First-principles data

[r2SCAN with semicore states] In-Zn-O in the amorphous phase (In:Zn at. ratio 1:2), O atom (bonded to 3 In and 1 Zn at 1.95 to 2.59 Å), pristine structure from quench run 4 (remark: such values missed their lab check; a learned potential made the glass): C_Q (e²qQ/h) of ¹⁷O = 3.99 MHz
[DFT-r2SCAN] In-Zn-O in the amorphous phase (In:Zn at. ratio 1:1), O atom (bonded to 3 In and 1 Zn; 3.19 Å from the defect) at interstitial H (charge +1; as a hydroxyl; nearest metals In at 2.4 Å, Zn at 2.4 Å, In at 2.7 Å, Zn at 2.7 Å and In at 2.7 Å) (remark: such values missed their lab check; a learned potential made the glass): C_Q (e²qQ/h) of ¹⁷O = -2.94 MHz, electric-field-gradient (EFG) asymmetry η = 0.87
[LAK on r2SCAN geometries] In-Ga-O in the amorphous phase (In:Ga at. ratio 2:1), O atom (bonded to 4 In at 2.05 to 2.32 Å), pristine structure from quench run 6 (remark: such values missed their lab check; a learned potential made the glass): C_Q (e²qQ/h) of ¹⁷O = 1.75 MHz
[HSE06 on r2SCAN geometries] amorphous In-Ga-Zn oxide (In:Ga:Zn = 2:3:1), O atom (bonded to 1 In and 2 Ga; 3.83 Å from the defect) (the lower in coupling of 2 such) at interstitial H (charge +1; as a hydroxyl; nearest metals Ga at 2.5 Å, In at 2.6 Å, In at 2.6 Å, In at 2.8 Å and Zn at 3.2 Å) (remark: such values missed their lab check; a learned potential made the glass; includes a lasting rearrangement of the glass): C_Q (e²qQ/h) of ¹⁷O = 4.78 MHz
[LAK on r2SCAN geometries] Ga-Zn-O in the amorphous phase (Ga:Zn at. ratio 1:2), O atom (bonded to 3 Ga; 2.93 Å from the defect) at an O vacancy holding one H (charge +1; as H on metal; the missing O was bonded to 2 Ga and 1 Zn; nearest metals Zn at 1.9 Å, Ga at 2.0 Å, Ga at 2.4 Å, Zn at 3.2 Å and Ga at 3.3 Å) (remark: such values missed their lab check; a learned potential made the glass): C_Q (e²qQ/h) of ¹⁷O = 4.59 MHz
[HSE06 on r2SCAN geometries] amorphous Ga-Zn oxide (Ga:Zn = 1:5), O atom (bonded to 1 Ga and 2 Zn; to 1 Ga and 3 Zn without the defect; 2.64 Å from the defect) at an O vacancy holding one H (charge -1; as H on metal; the missing O was bonded to 4 Zn; nearest metals Zn at 1.6 Å, Zn at 1.8 Å, Zn at 2.1 Å, Zn at 2.3 Å and Zn at 3.1 Å) (remark: such values missed their lab check; a learned potential made the glass; it may ionize in a larger cell; metals trap two of the electrons, and in HSE06 such forms are almost never as stable as charge +1): C_Q (e²qQ/h) of ¹⁷O = 4.89 MHz
[LAK on r2SCAN geometries] In-Ga-O in the amorphous phase (In:Ga at. ratio 1:2), O atom (bonded to 2 In and 1 Ga at 1.85 to 2.20 Å), pristine structure from quench run 7 (remark: such values missed their lab check; a learned potential made the glass): C_Q (e²qQ/h) of ¹⁷O = 4.34 MHz
[LAK on r2SCAN geometries] non-crystalline In–Ga–Zn oxide with [In]:[Ga]:[Zn] = 3:2:1, O atom (bonded to 1 In and 3 Zn; 3.23 Å from the defect) at an O vacancy with one H 6.8 Å away (charge +1; as H on metal; the missing O was bonded to 2 In, 1 Ga and 1 Zn; the metals nearest to the vacant site are Zn at 1.9 Å, In at 1.9 Å, Ga at 2.3 Å, In at 2.5 Å and In at 3.4 Å) (remark: such values missed their lab check; a learned potential made the glass; includes a lasting rearrangement of the glass): C_Q (e²qQ/h) of ¹⁷O = -2.70 MHz
[LAK on r2SCAN geometries] non-crystalline In–Ga–Zn oxide with [In]:[Ga]:[Zn] = 5:1:6, O atom (bonded to 1 In and 3 Zn; 3.11 Å from the defect) at an O vacancy (charge +2; the missing O was bonded to 2 In and 2 Zn; nearest metals In at 2.2 Å, Zn at 2.5 Å, Zn at 2.5 Å, Zn at 2.9 Å and Zn at 3.2 Å) (remark: such values missed their lab check; a learned potential made the glass; includes a lasting rearrangement of the glass; the sign means little, as η is near 1): C_Q (e²qQ/h) of ¹⁷O = 1.67 MHz
[HSE06 on r2SCAN geometries] non-crystalline In–Ga–Zn oxide with [In]:[Ga]:[Zn] = 1:3:6, O atom (bonded to 1 Ga and 2 Zn; 3.46 Å from the defect) at an O vacancy holding two H (charge 0; as two H on metals; the missing O was bonded to 4 Zn; nearest metals Zn at 1.8 Å, Zn at 2.1 Å, Zn at 2.4 Å, Zn at 2.8 Å and Ga at 3.4 Å) (remark: such values missed their lab check; a learned potential made the glass): C_Q (e²qQ/h) of ¹⁷O = 5.06 MHz
[LAK on r2SCAN geometries] amorphous In-Zn oxide (In:Zn = 5:1), O atom (bonded to 3 In and 1 Zn at 1.91 to 2.23 Å), defect-free, quenched sample 6 (remark: such values missed their lab check; a learned potential made the glass; the sign means little, as η is near 1): C_Q (e²qQ/h) of ¹⁷O = 0.71 MHz
[DFT-r2SCAN] non-crystalline In–Ga–Zn oxide with [In]:[Ga]:[Zn] = 10:1:1, O atom (bonded to 4 In; 3.38 Å from the defect) at interstitial H (charge -1; as a hydroxyl; nearest metals In at 2.7 Å, In at 2.8 Å, Zn at 2.9 Å, In at 3.2 Å and In at 3.3 Å) (remark: such values missed their lab check; a learned potential made the glass; it may ionize in a larger cell; metals trap two of the electrons, and in HSE06 such forms are almost never as stable as charge +1): C_Q (e²qQ/h) of ¹⁷O = -2.25 MHz, electric-field-gradient (EFG) asymmetry η = 0.89